| Compound | Functional | Energy change from the start [eV] |
|---|---|---|
| Si: silicon with 2 Cu and 1 H added, and 1 Si removed, in charge state +1, structure 968ba9 | PBEsol | -0.49 |